Computed values

NiRhCl6 (C2)
functional: PBE+D3(BJ)
density of states within about 0.2 eV of the Fermi level: 0.615 states/eV per atom
spin polarisation near the Fermi level: 93.82 %
largest spin moment on one atom: 0.882 μB

trigonal Cs1 Cu3 S2 (No. 164)
functional: DFT (PBE)
lowest optical phonon at the zone centre (negative if imaginary): 50.94 cm⁻¹
mean electronic relative permittivity: 4.710
long-wavelength refractive index (mean over directions): 2.170

Sn4S2SeTe (C2/m), +0.5% biaxial strain in the (100) plane
functional: r2SCAN meta-GGA
volume: 27.2 Å³/atom

monoclinic Al2 Mg3 N4 (No. 15), -2.25% biaxial strain in the (010) plane
functional: DFT (PBEsol)
longest distance from N to its first shell of neighbours: 2.320 Å
strain normal to the (010) plane: 2.188 %

tetragonal S5 Ta1 V1 (No. 107)
functional: DFT (PBEsol)
lattice constant a: 6.257 Å
lattice constant c: 11.10 Å
density: 2.997 g/cm³
mean distance to the nearest neighbour: 2.214 Å
shortest distance from Ta to its first shell of neighbours: 2.247 Å
longest distance from Ta to its first shell of neighbours: 2.338 Å

monoclinic Ge1 Si3 Sn3 (No. 8)
functional: r2SCAN meta-GGA
volume: 26.3 Å³/atom

monoclinic Cd4 Hg1 Mg3 Te8 (No. 6)
functional: DFT-LDA
formation energy: -0.50 eV/atom

tetragonal Hg4 Mg1 Se5 (No. 119)
functional: PET-OMat-S (machine-learned potential)
elastic constant C44: 21.91 GPa
Poisson's ratio (Hill average): 0.340
longitudinal speed of sound in a polycrystal: 3.016 km/s
transverse speed of sound in a polycrystal: 1.486 km/s
elastic Debye temperature: 159.9 K

orthorhombic Al1 B1 N2 (No. 51), at 1.5 GPa
functional: HSE06@PBE
theoretical band gap: 3.48 eV

Bi2 Te3, isolated sheet, +2.25% biaxial strain in its plane
functional: PET-OMAD-S (machine-learned potential)
lowest optical phonon at the zone centre (negative if imaginary): 36.55 cm⁻¹

hexagonal Hg1 N1 P1 Sn1 (No. 187)
functional: rev-vdW-DF2
volume: 21.2 Å³/atom

monoclinic S1 Se1 Zn2 (No. 8)
functional: MS2
electron effective mass: 0.16 m_e